InGaSSe in P3m1
functional: HSE06@PBE
calculated band gap: 1.43 eV